Simulation summary

RPBE on rescaled r2SCAN geometries run on tetragonal TiAlN2 (I4_1/amd), Ar bound to the Al vacancy (remark: not checked against measurements; the small cell strains the interstitial, raising its energy; the lone vacancy reconstructs, with one Ti atom moved from its own site to a site of Al) finished: log10 of the vacancy concentration per host atom required to trap 50% of the Ar at 100 °C = -65.2, log10 of the vacancy concentration per host atom required to trap 50% of the Ar at 400 °C = -36.1, log10 of the vacancy concentration per host atom required to trap 50% of the Ar at 800 °C = -22.6
r2SCAN meta-GGA run on Ni2Si (Pnma), Ar trapped at a vacancy of Si (remark: not checked against measurements; the whole cell distorts with the interstitial, so it may depend much on the cell's size; the small cell strains the interstitial, raising its energy) finished: log10 of the vacancy concentration per host atom required to trap 50% of the Ar at 100 °C = -66.8, log10 of the vacancy concentration per host atom required to trap 50% of the Ar at 400 °C = -37.0, log10 of the vacancy concentration per host atom required to trap 50% of the Ar at 800 °C = -23.3
r2SCAN meta-GGA run on cubic AuAl2 (Fm-3m), Ar bound to the Al vacancy (remark: not checked against measurements) finished: log10 of the vacancy concentration per host atom required to trap 50% of the Ar at 100 °C = -39.7, log10 of the vacancy concentration per host atom required to trap 50% of the Ar at 400 °C = -22.0, log10 of the vacancy concentration per host atom required to trap 50% of the Ar at 800 °C = -13.8